First-principles data

## La8GeSe3S4(10-11) surface (space group R-3m, No. 166), terminated by Se2S2 over 4 La
r2SCAN+rVV10 results
work function Φ: 5.56 eV

## Mg2CdZn2Se5(010) surface (space group Imm2, No. 44), terminated by ZnSe over MgSe, from the bulk band edges
r2SCAN+rVV10 results
ionisation energy: 6.21 eV

## Mg2GeS4 (space group Pnma, No. 62), sulfur antisite on the germanium site
r2SCAN with HSE06 band edges results
number of singly occupied orbitals in the +2 charge state: 0.00
number of singly occupied orbitals in the 0 charge state: 0.00
number of singly occupied orbitals in the -1 charge state: 1
number of singly occupied orbitals in the -2 charge state: 0.00

## Ba2YAlSe5 (space group P-1, No. 2), selenium vacancy defect, 2i site at (0.01, 0.76, 0.51), under the growth conditions most favorable for the defect
r2SCAN+rVV10 with HSE06 band edges results
remark: further charges may be stable
defect formation energy E^f for a mid-gap Fermi level: 1.15 eV

## CaCo2Ga3 (space group Cmcm), (110) surface, ending in Ga over Ca
DFT (r2SCAN) results
vertical relaxation of surface gallium (negative towards the centre of the slab): -0.19 Å

## LaMg3Bi3 (space group R-3, No. 148), calcium dopant on a lanthanum site, at the allowed chemical potentials that minimize its formation energy
r2SCAN+rVV10 with HSE06 band edges results
formation energy at the VBM for charge state 0: 0.63 eV
formation energy at the VBM for charge state -1: 0.64 eV

## BaAgBi(10-10) surface (space group P63/mmc, No. 194), terminated by Ag (out of AgBi) over Bi (out of AgBi) and 2 Ba
r2SCAN+rVV10 results
γ_surf: 0.76 J/m^2

## Zr5Ge1.5Pt1.5 (space group P63/mcm, No. 193), random-alloy phase
DFT (r2SCAN) results
mean atomic volume: 20.0 Å³ per atom

## wurtzite CdS(21-30) surface (space group P63mc, No. 186), terminated by CdS over CdS, from the bulk band edges
r2SCAN+rVV10 results
CBM depth below vacuum: 4.71 eV
expt.: CdS (P63mc): electron affinity = 4.5 eV (n-type)

## TmFe2O4(01-15) surface (space group R-3m, No. 166), terminated by Fe over O, O and Tm
DFT (r2SCAN) results
γ_surf: 1.08 J/m^2

## AgBiCr2O8 (space group I-4, No. 82), silver vacancy defect, at the chemical potentials of the host's decomposition phases
r2SCAN with HSE06 band edges results
remark: further charges may be stable; By its imaginary polar vibration the perfect crystal would distort at 0 K, and these numbers are for the undistorted form
formation energy at the VBM for charge state +1: 1.46 eV
formation energy at the VBM for charge state -1: 2.50 eV

## bixbyite In2O3 (space group Ia-3, No. 206), nitrogen dopant on an oxygen site paired with a gallium dopant on an indium site
DFT (r2SCAN) results
remark: the host may rearrange around Ga_In–N_O(+4)
transition level (+4/+3) above Ev: -0.29 eV